{"compound": "c-In2O3", "system": "K_{In} defect, S6 site of the In sublattice, net charge -2, 1x10^20 defects per cm^3, ignoring scattering by free electrons and holes", "method": "r2SCAN + T-matrix and Boltzmann transport", "remark": "this method missed its lab check on dopants that give free carriers; the defect's scattering is probably a little low; rough, as an atom is too loosely held to be harmonic", "mean phonon-defect scattering rate at 0.5 THz (force-constant perturbation only) [ns⁻¹]": 0.035, "mean phonon-defect scattering rate at 1 THz (force-constant perturbation only) [ns⁻¹]": 0.79, "mean phonon-defect scattering rate at 1.5 THz (force-constant perturbation only) [ns⁻¹]": 49, "mean phonon-defect scattering rate at 2 THz (force-constant perturbation only) [ns⁻¹]": 18, "mean phonon-defect scattering rate at 3 THz (force-constant perturbation only) [ns⁻¹]": 59, "mean phonon-defect scattering rate at 4 THz (force-constant perturbation only) [ns⁻¹]": 71}
{"compound": "tetragonal GeO2", "system": "As_{Ge} defect, net charge +1 per defect, number density 1 x 10^20/cm^3, scattering by free charge carriers excluded", "method": "r2SCAN + T-matrix and Boltzmann transport", "remark": "this method missed its lab check on dopants that give free carriers; the defect's scattering is probably a little low; the change in the bonds probably reaches beyond the atoms calculated", "mean phonon-defect scattering rate at 1.5 THz (force-constant perturbation only) [ns⁻¹]": 0.037, "mean phonon-defect scattering rate at 2 THz (force-constant perturbation only) [ns⁻¹]": 0.12, "mean phonon-defect scattering rate at 3 THz (force-constant perturbation only) [ns⁻¹]": 0.77, "mean phonon-defect scattering rate at 4 THz (force-constant perturbation only) [ns⁻¹]": 3.4, "mean phonon-defect scattering rate at 6 THz (force-constant perturbation only) [ns⁻¹]": 18, "mean phonon-defect scattering rate at 8 THz (force-constant perturbation only) [ns⁻¹]": 23}